Computed values

DFT-LDA gives B2 YZn in Pm-3m (-1% biaxial strain in the (111) plane) a calculated band gap of 0.0 eV. Measurements on unstrained YZn (Pm-3m) find a band gap of 0 eV (a metal, no gap).

DFT (PBEsol) predicts that tetragonal WO₃ in P4/nmm, tetragonal has a shear modulus (VRH average) of 100.1 GPa, a VRH-averaged elastic modulus E of 255.0 GPa and a total-energy difference E − E_Pm3̄m of -17.02 meV atom⁻¹.

DFT (PBEsol) gives Al₂NP in R3m, rhombohedral (under biaxial strain of -1.5% in the (0001) plane) a unit-cell edge length a of 3.394 Å, a c-axis length of 17.58 Å, a density ρ of 2.812 g/cm3, an average nearest-neighbour interatomic distance of 2.018 Å, a shortest center-to-vertex distance in the Al coordination polyhedron of 1.901 Å and a first-shell Al bond distance (max.) of 2.028 Å.

r2SCAN meta-GGA gives Ti₅SiN₈ in F4̄3m, cubic a directional harmonic mean hole mass ⟨1/m_h*⟩⁻¹ of 0.682 m_0.